AsAt3 (R-3, No. 148) was studied in LDA, where its B_0 equals 17 GPa. Within r²SCAN+D3(BJ), indium(II) selenide (P-1, No. 2) is found to have an average volume per atom of 26.8 A^3/atom. Ti4C (Pm-3m, No. 221) was studied in LDA, where its DOS within ~0.4 eV of E_F equals 1.422 states/eV per atom. Within r²SCAN, AuAsO4 (C2/c) is found to have a ρ of 6.058 g/cm3, a mean NN distance of 1.749 angstrom, an a-axis lattice constant of 8.032 angstrom, a lattice parameter b of 5.877 angstrom, a lattice parameter c of 7.849 angstrom and a β (conventional cell) of 96.33 deg. Within r²SCAN, WNbSe2Te2 (P-6m2, No. 187) is found to have a DOS within ~0.2 eV of E_F of 0.684 states/eV per atom. As measured, unstrained MgGeO3 (phase not stated) has a refractive index of 1.759 (at 589 nm, greatest principal value). Within G0W0+BSE, magnesium metagermanate (R32, No. 155) (at the lattice parameters of MgSiO3) is found to have a refractive index at λ = 589 nm from the Bethe–Salpeter equation of 1.787. Bi3SbS4F4 (Pm, No. 6) was studied in LDA, where its formation energy per atom equals -1.31 eV/atom. Within LDA, ScAgTe2 (P-3m1) is found to have an average volume per atom of 24.1 A^3/atom. RuCs2O2Cl4 (I4/mmm, No. 139) was studied in MACE-MPA-0 (machine-learned potential), where its elastic tensor component C44 equals 5.14 GPa, its ν (Hill average) equals 0.298, its isotropic aggregate V_P equals 2.472 km s⁻¹, its transverse wave speed c_T in a polycrystalline solid equals 1.326 km s⁻¹ and its elastic-constant Debye temperature T_D equals 137.0 K. Nb2MoO8 (Cmm2) was studied in r²SCAN, where its average volume per atom equals 14.0 A^3/atom. Within GGA-PBEsol, CdHg3H4Br4 (P1) is found to have an average distance between Cd and its 4 nearest neighbours of 2.667 angstrom. Within r²SCAN, CdZnIn4O8 (R3m) is found to have a formation energy per atom of -1.69 eV/atom. Cu2NaPSe4 (I-42m, No. 121) was studied in r²SCAN (remark: without LO-TO splitting), where its highest phonon wavenumber at q = 0 (without LO–TO splitting) equals 384 cm-1. Ba2AuSb (Fm-3m) was studied in AFQMC, where its E_coh per atom equals 3.583 eV/atom. Within PBEsol+DMFT, Pt5NiTi (P4/mmm, No. 123) is found to have a largest paramagnetic-state d-shell local moment at long times of 0.424 μB, a maximum instantaneous local moment of a d shell of 1.549 μB and a quasiparticle mass enhancement 1/Z of 1.287. Within GGA-PBEsol, Cu3Ti3SiGe2 (P-62m, No. 189) is found to have a DOS within ~0.2 eV of E_F of 0.749 states/eV per atom, a G_Hill of 91.84 GPa, an isotropic Young's modulus in the Voigt–Reuss–Hill (VRH) scheme of 229.9 GPa, an elastic tensor component C11 of 260.0 GPa, an elastic tensor component C12 of 89.76 GPa and an elastic tensor component C13 of 112.7 GPa. Zn5Cd2S4Se3 (R3m, No. 160) was studied in PET-OMAD-S (machine-learned potential), where its B_0 equals 64 GPa. SnAuSb2 (Cmmm, No. 65) (pressurized to 0.5 GPa) was studied in rev-vdW-DF2, where its Fermi-surface average of v_F equals 9.050 10⁵ m/s. Within GGA-PBEsol, ordered Cs0.5Rb0.5VAs2 (F-43m, No. 216) is found to have an average volume per atom of 35.6 A^3/atom. Within AM05, PdSr3Ba2 (Immm, No. 71) (remark: doubtful: it includes the strain energy of another functional's geometry) is found to have a formation energy per atom of -0.18 eV/atom. La2InGa (Fm-3m) was studied in rMS-RPBEl, where its average volume per atom equals 29.0 A^3/atom. AlB2As3 (I-4m2, No. 119) was studied in r²SCAN, where its lowest zone-center optical phonon frequency (negative if imaginary) equals 113.3 cm-1, its average lattice thermal conductivity at 300 K equals 95.18 W m⁻¹ K⁻¹, its lattice contribution to the thermal conductivity normal to the c axis at 300 K equals 110.0 W m⁻¹ K⁻¹ and its Tr(κ_L)/3 at 300 K with zero isotopic mass variance equals 97.33 W m⁻¹ K⁻¹. CsIF2 (P63/mmc) was studied in vdW-DF3-opt1, where its average volume per atom equals 31.3 A^3/atom. Within GGA-PBEsol, Ga3PtCo2 (P4/mmm, No. 123) is found to have an average volume per atom of 12.5 A^3/atom. PdTiS2 (P-6m2, No. 187) was studied in PET-OMat-S (machine-learned potential), where its G_Hill equals 34.82 GPa, its isotropic Young's modulus in the Voigt–Reuss–Hill (VRH) scheme equals 91.17 GPa, its elastic tensor component C11 equals 96.52 GPa, its elastic tensor component C12 equals 35.90 GPa, its elastic tensor component C13 equals 57.78 GPa and its elastic tensor component C33 equals 344.2 GPa. SrPbV2O8 (P-3) (on the lattice of SrGeV2O8) was studied in CAM-B3LYP+SOC, where its computed E_g equals 7.27 eV. CaSnO2 (Pmmn) was studied in BEEF-vdW, where its hole conductivity effective mass (directional harmonic mean) equals 1.042 m0. Within GGA-PBEsol, ordered In0.8Al0.2Sb (I-4m2, No. 119) is found to have a lowest zone-center optical phonon frequency (negative if imaginary) of 34.13 cm-1, an average lattice thermal conductivity at 300 K of 8.505 W m⁻¹ K⁻¹, a lattice contribution to the thermal conductivity normal to the c axis at 300 K of 9.539 W m⁻¹ K⁻¹ and a Tr(κ_L)/3 at 300 K with zero isotopic mass variance of 8.546 W m⁻¹ K⁻¹. PNO (P-4, No. 81) was studied in RPA@r²SCAN, where its energy relative to the I212121 phase equals 98.56 meV atom⁻¹. CaAgZn2Al (Imm2) was studied in r²SCAN, where its ρ equals 5.184 g/cm3, its mean NN distance equals 2.687 angstrom, its a-axis lattice constant equals 4.125 angstrom, its lattice parameter b equals 4.133 angstrom, its lattice parameter c equals 11.49 angstrom and its average nearest-neighbor distance at the 16-coordinate Ca site equals 3.365 angstrom. ordered Ba3In0.5Ga0.5O5 (I-42m, No. 121) was studied in HSE, where its average volume per atom equals 17.7 A^3/atom. PbSn2Fe3 (P-6m2, No. 187) was studied in GGA-PBEsol, where its elastic tensor component C13 equals 40.34 GPa, its elastic tensor component C33 equals 185.2 GPa, its elastic tensor component C44 equals 46.98 GPa, its max. atomic spin moment m_s equals 2.000 μB, its ν (Hill average) equals 0.271 and its isotropic aggregate V_P equals 4.218 km s⁻¹.